Simulation summary

| Formula | Symmetry | Functional | Remark | Enthalpy of mixing ΔH_mix from the P4/mmm end members Sr₆SnGeO₂ and Ca₆SnGeO₂ [meV/atom] |
|---|---|---|---|---|
| Sr5CaSnGeO2 | Amm2 | HSEsol | doubtful: it includes the strain energy of another functional's geometry | 5.838 |